DFT results

compound & symmetry & functional & remark & result \\
\hline
tetragonal BKN$_{2}$Na$_{2}$ & No. 139 & r²SCAN & - & m* of holes parallel to the (001) plane 2.7 m_e; effective hole mass along the crystallographic c axis 2.7 m_e \\
monoclinic Cl$_{6}$Co$_{2}$Cs & No. 12 & r2SCAN+U+rVV10 & - & net spin moment 0.00 μB per atom \\
tetragonal Ge$_{4}$HfNi$_{2}$Ti & No. 99 & r²SCAN & - & volume magnetization μ$_{0M}$ 0.11 T; P(E$_{F}$) 10 % \\
Sm3SbO3 & C2/m & r²SCAN & 4f levels left out & slope of E$_{g}$ versus pressure 15.5 meV/GPa; calculated band gap volume deformation potential -1.54 eV; calculated logarithmic volume derivative of the minimum direct bandgap -1.50 eV; B 99.4 GPa \\
hexagonal Au$_{2}$Ni$_{3}$Sr & No. 191 & r²SCAN & - & net spin moment 0.25 μB per atom \\
monoclinic RhY$_{2}$Zn$_{3}$ & No. 8 & r²SCAN & - & shear elastic modulus 25.6 GPa; Young's modulus of elasticity 69.9 GPa; Poisson coefficient 0.37; ρ 6.88 g/cc; B 87.1 GPa; A^U 1.1 \\
orthorhombic Ba$_{2}$BiMgS$_{5}$ & No. 36 & r2SCAN+rVV10 & - & shortest Mg–S distance 2.37 Å; shortest Bi–S distance 2.64 Å; shortest Ba–S distance 3.08 Å \\
orthorhombic As$_{3}$Ga$_{5}$Se$_{3}$ & No. 25 & r2SCAN+rVV10 & - & shortest Ga–Se distance 2.34 Å; shortest Ga–As distance 2.43 Å \\
MgNiIrSn & I-4m2 & r²SCAN & - & nickel 3d occupation number per atom 9.0; occupied Ni 3d band center relative to the Fermi level -1.93 eV; iridium 5d occupation number per atom 8.4; occupied Ir 5d band center relative to the Fermi level -2.96 eV; tin 5s occupation number per atom 1.4; occupied Sn 5s band center relative to the Fermi level -8.93 eV \\
orthorhombic Al$_{2}$Ir$_{2}$RhSnY$_{3}$ & No. 38 & r²SCAN & - & bandgap calculated with spin–orbit coupling (SOC) 0.00 eV \\
trigonal Mg$_{6}$PdPt$_{2}$ & No. 164 & r²SCAN & - & Pd 4d PDOS at E$_{F}$ (states/eV/Pd atom) 0.16; Pt 5d PDOS at E$_{F}$ (states/eV/Pt atom) 0.20 \\
monoclinic Ag$_{2}$Ga$_{2}$Se$_{3}$Te & No. 5 & HSE06 & - & calculated band gap 1.37 eV \\